Within PBEsol+D3(BJ), CsCNS [Pnma, #62] (+1.2% [010]/[001] shear strain) (remark: doubtful) is found to have a hole conductivity effective mass (directional harmonic mean) of 2.761 mₑ. AlGaAs₂ [P3m1, #156] (pressure: 1.5 GPa) was studied in PBE+D3(BJ), where its hole conductivity effective mass (directional harmonic mean) equals 0.185 mₑ. Within PBE+D3(BJ), ZnCaO₂ [I4₁/amd, #141] (remark: doubtful) is found to have a hole conductivity effective mass (directional harmonic mean) of 1.193 mₑ. Within PBEsol, YAlN2 [P-4m2] is found to have a hole conductivity effective mass (directional harmonic mean) of 1.166 mₑ. TiHfSr₂O₆ [Pmm2, #25] (+3% biaxial strain in (001), no Poisson relaxation) was studied in SCAN, where its hole conductivity effective mass (directional harmonic mean) equals 1.517 mₑ. SnNa₄O₃ [Cc, #9] (biaxially strained by -2.4% in the (100) plane) was studied in PBEsol+D3(BJ), where its hole conductivity effective mass (directional harmonic mean) equals 2.141 mₑ, its strain energy equals 4.686 meV per atom and its mean in-plane stress σ∥ (positive = tensile) equals -2.115 GPa. Within AM05, HfBi₂MgO₆ [R3, #146] (in the unit cell of MgBi₂TiO₆) (remark: doubtful) is found to have a hole conductivity effective mass (directional harmonic mean) of 2.079 mₑ. Li₄SiCO₆ [C2, #5] was studied in PBE (remark: doubtful), where its hole conductivity effective mass (directional harmonic mean) equals 5.338 mₑ.